the gas-phase dissociative electron attachment e⁻ + Co(CO)2(NO)(SMe2) → Co(CO)2(NO)⁻ + Me2S was studied in B2GP-PLYP-D3(BJ)//ωB97X-D3(BJ) (remark: not checked against measurements), where its thermodynamic threshold (T = 0 K) equals -0.35 eV. A substitutional chromium dopant (CrC) in cubic diamond (C) (charge 0, spin 1, about Td symmetry, nucleus: C with 4 C at 1.54 to 1.55 Å, 4.38 Å from the atom with the most spin, mean of 12 alike) was studied in r²SCAN on HSE06 geometries (remark: in a test radical the isotropic part was over 25% off the all-electron value), where its isotropic ¹³C hyperfine coupling constant equals 0.33 MHz and its anisotropic ¹³C HFC A_aniso (A∥ = A_iso + 2A_aniso) equals 0.22 MHz. Within HSE, Er on Al's site in InAl3P4 in P-43m (an ordered alloy, with the pure elements as reservoirs) (remark: the guest's 4f shell is frozen; not checked against measurements) is found to have a defect formation energy at mid-gap of -0.28 eV, a most stable charge state with the Fermi level at midgap of 0.00 e and a formation energy E_f of the defect with charge 0 for a Fermi level at the top of the valence band of -0.28 eV. An ordered monolayer of the thiol C18H38S (R-SH → RS* + ½ H2, R = octadecyl) on bare tetragonal W2N(001), of the β-Mo2N type (5.46 molecules per nm², 1 per cell) was studied in BEEF-vdW on rev-vdW-DF2 geometries (remark: not checked against measurements), where its work function of the bare surface equals 4.18 eV. Hf on Al's site next to interstitial O in α-Al2O3 in R-3c (in its lowest form at each charge) was studied in HSE (remark: the supercell may bias an open shell's anisotropy; not checked against measurements), where its change in charged-state formation energy at E_F = VBM, q = +2, hydrostatic ΔV/V = -1.5% equals 491 meV, its change in charged-state formation energy at E_F = VBM, q = +2, hydrostatic ΔV/V = +1.5% equals -476 meV, its ΔE_form (-2% biaxial strain, (001) plane, q = +2, E_F at VBM) equals 1289 meV, its ΔE_form (+2% biaxial strain, (001) plane, q = +2, E_F at VBM) equals -789 meV, its strain-induced shift in formation energy for the lowest-energy defect orientation, uniaxial stress along [100], -1% strain, q = +2, E_F = E_VBM equals 200 meV and its strain-induced shift in formation energy for the lowest-energy defect orientation, uniaxial stress along [100], +1% strain, q = +2, E_F = E_VBM equals -171 meV. [Ce(C₂O₄)(H₂O)₇]+ in aqueous media (capped square antiprismatic, doublet, ligand bound by 2 carboxyl O; ligand, in any protonation state: oxalate) was studied in B3LYP-D4/C-PCM with no outer waters, where its O-H bond distance (most positive H) equals 0.971 Å, its E_ZPE equals 500.9 kJ mol⁻¹ and its number of atoms directly bonded to the cerium atom equals 9. A boron–carbon defect pair (BSi–CN) in Si₂N₂O in #36 (charge -1, spin 1/2, about C1 symmetry, nucleus: Si with 1 O at 1.63 Å, 2 N at 1.72 to 1.75 Å and 1 C at 1.81 Å, 1.81 Å from the atom with the most spin) was studied in HSE, where its Voronoi atomic spin population ρ equals 0.025 electrons, its atomic s spin population ρ_s (PAW sphere) equals -0.005 electrons, its net p-electron spin within the atom's projector augmented-wave sphere equals -0.004 electrons and its N_d↑ − N_d↓ in the atom's PAW sphere equals 0.012 electrons. Within r²SCAN+rVV10, SiHCl₃ adsorbed on the clean AlN(101̄0) surface (coverage 1.08 per nm², reacted: split into SiHCl2 (on Al and N) and Cl (on Al), 1 Si-Cl bond opened) (remark: not checked against measurements; other products may be lower) is found to have an E_ads for reactive adsorption from the gas phase (negative if exothermic) of -3.78 eV. HfO₂ (polar orthorhombic Pca2₁) doped with Sr on 6.25% of the cation sublattice and charge-balanced by vacancies on 3.12% of O sites ((111) layer under equibiaxial strain of 0%, one Hf₃₀Sr₂O₆₂ special quasi-random cell, domain-wall-free switching through Pbcm with oxygen displaced across the cation layers) was studied in DFT-LDA (remark: not checked against measurements), where its energy barrier to polarisation reversal, ΔE_b equals 145.0 meV per formula unit, its energy of the polarization-reversed state with respect to the starting state, for a fixed dopant arrangement equals -0.1 meV per formula unit and its half the switched polarization along c equals 63.0 μC/cm². The etch step (*GeH)(*Si)2Si(OH) + H2O(g) → (*Si)2Si(OH)2 + *GeH2 (H2O breaking the Si-Ge dimer bond) on Si0.5Ge0.5(100), with OH on each dimer's Si and H on its Ge, on alternate sides of the row (at a site where one Si atom starts bonded to O at 1.66, Si at 2.35, Si at 2.37, Ge at 2.47 Å, 1.22 nm² cell) was studied in ωB97M-V//r²SCAN+rVV10 (remark: r2SCAN+rVV10 missed its lab check on barriers; one random arrangement of the alloy), where its energy barrier from the adsorbed state equals 1.35 eV, its relative energy of the transition state, with the separated reactants as zero equals 0.74 eV and its activation energy of the reverse reaction equals 1.88 eV. The band of the torsion of CH3 bonded to N (3 modes per cell) at the reacting site after the step Hf(NMe2)4 → Hf(NMe2)3* + NMe2* on p(2×2)-O on Ru(0001) at a quarter monolayer in hcp hollows (in-plane cell area of 1.0 nm²) was studied in r²SCAN+rVV10 (remark: the product may have lower forms), where its portion of the band attributable to the stated motion equals 50 %. the PtO(cod)* → Pt(cod)* + O* step on the (111) facet of Pt (cod: 1,5-cyclooctadiene) was studied in harmonic transition-state theory on optB88-vdW//rev-vdW-DF2 (remark: the same calculation in rev-vdW-DF2 missed its lab check on barriers), where its log10(k_f/s⁻¹) at 200 °C equals 11.4, its log10(k_f/s⁻¹) at 300 °C equals 11.6, its log10(k_f/s⁻¹) at 400 °C equals 11.8 and its base-10 logarithm of the per-site reverse rate constant in s⁻¹ at 300 °C and unit coverages equals 7.1. Mg on Si's site next to interstitial F in 4H-SiC in P63mc (4H polytype, charge -1, C1 but nearly Cs symmetry, local vibrational mode: the 4th highest of 6 found about its light atoms, mostly of atoms other than the defect's F and Mg) was studied in r²SCAN (remark: the structure changed as it relaxed; further local modes may be missing; may lie within the host's longitudinal optical band), where its harm. freq. equals 974 cm⁻¹. A tantalum–hydrogen defect pair (Ta_Hf–Hᵢ) in HfZrO₄ in #7 (overall spin moment 1 μB when the defect charge is +1, 0 μB when it is 0, metastable arrangement when it is +1) was studied in DD-r²SCAN (remark: one charge is never the lowest (negative U)), where its trap level E_t − E_v (+1/0) equals 3.43 eV and its trap depth E_c − E_t (+1/0) equals 2.90 eV. a free-standing (111) film of 5 cation layers cut from rhombohedral (R3) HfO2 (indexed on a 5.1 × 5.1 × 5.1 Å cell, with 2 × (O replaced by NH) on each face per 44 Å² cell, faces named by its polarization as cut) was studied in r²SCAN+rVV10 (remark: not checked against measurements; the film left that phase as it relaxed, and what it became depends on the search; rough, as the bare film leaves this phase), where its reaction energy ΔE per replacement of O with NH on the pristine film, consuming NH₃ and releasing H₂O (negative if favourable) equals 1.003 eV. Within PBEsol + harmonic transition-state theory on rescaled r²SCAN geometries and vibrations, diffusion of interstitial carbon in TaB₂ in #191 (in the (001) plane, along the fastest axis) (remark: not checked against measurements; the real crystal is probably full of vacancies, unlike this ideal one; most of the impurity would be trapped at vacancies, so a measured diffusivity would be lower) is found to have a log10 diffusivity (m²/s, T = 100 °C) of -15.9, a log10 diffusivity (m²/s, T = 400 °C) of -11.5, a log10 diffusivity (m²/s, T = 800 °C) of -9.5, an Arrhenius activation energy E_a of diffusion at 400 °C of 0.73 eV and a log10 D_0 (D_0 in m²/s, T = 400 °C) of -6.0. Within r²SCAN+rVV10 with HSE06 band edges, interstitial Ar in monoclinic As2Se3 in P21/c (remark: the carriers may be the host's own; a lower state may be missing; such peaks were too low in GaN) is found to have an emission peak energy for radiative hole capture in charge state -2 of 0.94 eV. Within r²SCAN+rVV10, one H2O molecule in amorphous phase of ZrSiO₄ (at one cell's bottleneck, in a ring of 4 Zr, 3 Si and 7 O atoms, centred 2.29 Å from the nearest atom of the undisturbed glass, closest contact H to O 1.90 Å) (remark: not checked against measurements; a learned potential made the glass; for the intact gas, which may also react with the glass) is found to have an E_a for permeation (highest transition state on the easiest route through the glass vs. the free gas) of -0.23 eV, an energy barrier for diffusion along the easiest path through the glass (highest point minus lowest-energy site) of 1.06 eV and a zero-point contribution to the permeation barrier of 0.11 eV. Within HSE06-D3(BJ)//r²SCAN+rVV10, the etch step (*O)2SiF2 + H(g) → (*O)SiHF2 + *O• (H• breaking the Si-O back bond, from the Si side; once the site has reacted with 1 HF) on amorphous SiO2 with 4.1 OH per nm² (at a site with one Si that starts bonded to F at 1.57, F at 1.58, O at 1.60 and O at 1.61 Å, whose 1.61 Å bond breaks, 1.45 nm² cell) (remark: this method missed its lab check on barriers; a lower path may exist; one patch of a glass that a learned potential made; one site of one small amorphous model; semilocal DFT tends to lower or remove radicals' barriers; the saddle may be that of another motion; the surface is metastable, as it has a lower form) is found to have an activation energy E_a with respect to the adsorbed reactant state of 2.55 eV, a transition-state energy minus the sum of the isolated reactant energies of 2.52 eV, a reverse barrier height of 0.65 eV and an overall activation barrier ΔE‡ (largest uphill difference between any state and a subsequent one) of 2.55 eV. the second intermediate in the aqueous cleavage of the Si-Si bond of Si(OH)3-SiF3 (a cluster model of silicon) by HF (3 further explicit waters, etchant at 1 mol/L, associative path; at this point: with the bond broken and a new group on the center) was studied in ωB97M-V/SMD//B3LYP-D4, where its IAO charge on the central Si atom equals 2.01 e, its IAO charge q(Si) of the leaving atom equals 1.06 e and its new-bond Si–F Wiberg index equals 0.63. Within r²SCAN on PBEsol geometries, randomly placed Zr atoms on Cu sites in Cu in Fm-3m (12.0 per 100 lattice sites) is found to have a density of states at the Fermi level of 0.42 states/(eV atom). Within ωB97X-D3(BJ), the encounter complex in the gas-phase protolytic reaction of Ta(NH₂)Cl₄ with NH₃ yielding Ta(NH₂)₂Cl₃ and HCl (total electron spin 0) is found to have a H-Cl internuclear distance for the bond formed in going from reactants to products of 2.71 Å and a hydrogen-chlorine bond order from Mayer analysis for the bond that the reaction forms of 0.00. Within r²SCAN, tin substituting for scandium (SnSc) in ScAl in #221 (remark: not checked against measurements; may not be converged with the cell's size) is found to have a solution energy of Sn relative to bulk Sn and bulk Sc of 1.58 eV. Within HSE06 on r²SCAN geometries, an O atom (bonded to 3 In; 3.07 Å from the defect) at interstitial H (charge -1; as H on metal; nearest metals In at 2.0 Å, In at 2.0 Å, Ga at 2.6 Å, Zn at 3.2 Å and In at 3.3 Å) in amorphous In-Ga-Zn oxide (In:Ga:Zn = 2:3:1) (remark: such values missed their lab check; a learned potential made the glass; usually not the lowest form at this charge) is found to have a C_Q (e²qQ/h) of ¹⁷O of 6.03 MHz. Within DD-PBE0 on HSE06 geometries, a lanthanum–lanthanum defect pair (LaZr–LaZr) in monoclinic ZrO₂ in #14 (charge -1, spin 1/2, about C1 symmetry, nucleus: La with 7 O at 2.25 to 2.44 Å, part of the defect, 4.38 Å from the atom with the most spin) (remark: this charge is never the stable one) is found to have a Voronoi atomic spin population ρ of 0.002 electrons. Within r²SCAN+rVV10, polar orthorhombic (Pca21) HfO2 with Sc on 6.25% of the cation sites and compensating vacancies on 1.56% of the O sites (clamped to the polar phase's (111) plane at -3% biaxial strain, in its own lowest orientation, one quasi-random Hf30Sc2O63 cell) is found to have an average AIM (Bader) charge of Sc of 2.10 e, an average AIM (Bader) charge of Hf of 2.72 e and an average AIM (Bader) charge of O of -1.36 e. Within r²SCAN ΔSCF on r²SCAN+rVV10 geometries, an O atom (in CH4AlO; bonded to H and Al, and to La of the surface; accepting 2 H bonds from O) of the adsorbed product of the step O-AlMe2* + H2O → O-AlMe(OH)* + CH4 (earlier: AlMe3 monomer binds at O-H and loses Me as CH4) on hydroxyl-terminated hexagonal La₂O₃(0001) with a surface OH density of 10.0 nm⁻² (areal coverage of 0.83 per square nanometer) (remark: not checked against measurements; one of several forms of this termination; the surface is metastable, as it has a lower form; the product may have lower forms) is found to have an O 1s XPS shift due to initial-state effects, relative to O with 2 bonded H neighbors in H₂O vapor of -1.31 eV. Within r²SCAN with HSE06 band edges, rhenium substituting for aluminum (ReAl) in GaAl₃P₄ in #215 (alloy with an ordered atomic arrangement) (remark: such peaks were too low in GaN) is found to have an emission maximum assuming radiative electron capture by a center of charge +1 of 1.25 eV. Within PBEsol on r²SCAN geometries, diffusion of interstitial sodium in ZrC in #225 (remark: not checked against measurements) is found to have a migration energy for three-dimensional diffusion of 1.74 eV and a transition-state solution energy of Na, highest saddle, vs. elemental bulk Na of 9.18 eV. Within TASK on r²SCAN+rVV10 geometries, a short-circuited Pt(111)/wurtzite AlN(0001)/Pt(111) capacitor (8 cation planes thick, fcc Pt strained to fit the film, single domain, with 1/3 F added for each outermost cation at its top interface, polarized away from the top interface) (remark: not checked against measurements; an interface reacted) is found to have an E_z in the film (+z along the out-of-plane polarization) of 3.0 MV/cm. a shorted metal-ferroelectric-metal structure of Pca2_1 Hf₀.₅Zr₀.₅O₂(001) with O-terminated RuO₂(100) as top and bottom electrodes (8 cation planes thick, ordered alloy, rutile RuO2 strained to fit the film, abrupt single-domain model, polarization counted from cubic fluorite, with 1/2 H added for each outermost cation at its top interface, polarized away from the top interface) was studied in PBEsol on r²SCAN+rVV10 geometries (remark: the same calculation in HSE06 missed its lab check; sensitive to spin), where its Φ_n (P pointing away from the interface) equals 2.65 eV, its n-type SBH (polarization into the interface) equals 1.66 eV, its hole SBH at the interface on the tail side of the polarization vector equals 1.37 eV and its p-type SBH (polarization into the interface) equals 2.36 eV. the gas-phase dissociative ionization e⁻ + Hf(NMe2)2(OMe) → Hf(NMe2)(OMe) + NMe2⁺ (rearranged) + 2 e⁻ was studied in PBE0-D3(BJ)//ωB97X-D3(BJ) (remark: not checked against measurements), where its thermodynamic threshold (T = 0 K) equals 9.65 eV.